DFT results

formula	space group	theory	result
monoclinic Ca₃GeBr₂	C2/m	hybrid DFT (HSE06)	calculated direct band gap 1.26 eV; calculated electronic band gap Eg with SOC included 0.92 eV; mass density 3.24 g cm⁻³; decomposition energy (negative if stable) 53 meV atom⁻¹
chalcopyrite CuBSe₂	-	r²SCANh	calculated direct band gap 2.30 eV; mass density 5.72 g cm⁻³; decomposition energy (negative if stable) 3 meV atom⁻¹